compound & symmetry & case & functional & remark & result \\
\hline
WMo2Pt & P4_2/mmc & cell parameters taken from TiMo2Pt & r2SCAN & - & average nearest-neighbor distance ⟨d_NN⟩ 2.568 Å; ⟨d⟩ from the W site to its 14 NNs 2.901 Å \\
Pd3HgO6 & Cmmm & cell parameters taken from Pd3ZnO6 & r2SCAN & - & average nearest-neighbor distance ⟨d_NN⟩ 1.978 Å; ⟨d⟩ from the Hg site to its 8 NNs 2.375 Å \\
FeCo2Sb & I4/mmm & -1.5% biaxial strain in the (001) plane, other dimensions held & PBEsol & - & average nearest-neighbor distance ⟨d_NN⟩ 2.541 Å; shortest Fe–neighbor distance in the first coordination shell 2.541 Å; first-shell Fe bond distance (max.) 2.711 Å \\
SnS2 & I4/mcm & cell parameters taken from PbS2 & r2SCAN & - & average nearest-neighbor distance ⟨d_NN⟩ 2.421 Å; ⟨d⟩ from the Sn site to its 8 NNs 3.095 Å \\
GaAl2B2As5 & R3m & cell parameters taken from InAl2B2As5 & r2SCAN & - & average nearest-neighbor distance ⟨d_NN⟩ 2.269 Å; ⟨d⟩ from the Ga site to its 4 NNs 2.432 Å \\
PbTi2SnO6 & Amm2 & (001) biaxial strain, ε_∥ = +3.6%, ε_⊥ = 0 & r2SCAN & - & average nearest-neighbor distance ⟨d_NN⟩ 1.980 Å; shortest O–neighbor distance in the first coordination shell 1.703 Å; first-shell O bond distance (max.) 2.069 Å \\
WO3 & P-421m & - & HSE06 & doubtful: two programs disagree under PBEsol & average nearest-neighbor distance ⟨d_NN⟩ 1.772 Å \\
AgZrZn2 & Amm2 & cell parameters taken from MgZrZn2 & PBEsol & - & average nearest-neighbor distance ⟨d_NN⟩ 2.700 Å; ⟨d⟩ from the Ag site to its 13 NNs 2.986 Å \\
wolframite-type MgWO4 & P2/c & applied [100]–[010] shear of +3.38% & r2SCAN & - & average nearest-neighbor distance ⟨d_NN⟩ 1.867 Å; shortest O–neighbor distance in the first coordination shell 1.783 Å; first-shell O bond distance (max.) 2.189 Å \\
Ti3ZnAl3Si2 & P-62m & cell parameters taken from Sc3ZnAl3Si2 & r2SCAN & - & average nearest-neighbor distance ⟨d_NN⟩ 2.612 Å; ⟨d⟩ from the Ti site to its 11 NNs 2.951 Å \\
Y3PtAl3Sn2 & P-62m & cell parameters taken from Y3CoAl3Sn2 & r2SCAN & - & average nearest-neighbor distance ⟨d_NN⟩ 2.789 Å; ⟨d⟩ from the Pt site to its 9 NNs 2.740 Å \\
Hf2CCd & R3m & cell parameters taken from Hf2CSn & r2SCAN & - & average nearest-neighbor distance ⟨d_NN⟩ 2.466 Å; ⟨d⟩ from the Cd site to its 13 NNs 3.242 Å \\
AgGaSO5 & C2/c & cell parameters taken from AgInSO5 & r2SCAN & - & average nearest-neighbor distance ⟨d_NN⟩ 1.698 Å; ⟨d⟩ from the Ga site to its 2 NNs 1.903 Å \\
MgZn4S4Se & R3m & (0001) biaxial strain, ε_∥ = +3%, ε_⊥ = 0 & r2SCAN & - & average nearest-neighbor distance ⟨d_NN⟩ 2.394 Å; shortest Zn–neighbor distance in the first coordination shell 2.362 Å; first-shell Zn bond distance (max.) 2.479 Å \\
Cd3In2GaP3Se3 & Cm & (010) biaxial strain, ε_∥ = +1.6%, ε_⊥ = 0 & HSE06 & - & average nearest-neighbor distance ⟨d_NN⟩ 2.537 Å; shortest P–neighbor distance in the first coordination shell 2.412 Å; first-shell P bond distance (max.) 2.604 Å \\
B5P3AsSb & R3m & applied [1-100]–[0001] shear of +3.6% & r2SCAN & - & average nearest-neighbor distance ⟨d_NN⟩ 1.995 Å; shortest P–neighbor distance in the first coordination shell 1.920 Å; first-shell P bond distance (max.) 2.054 Å \\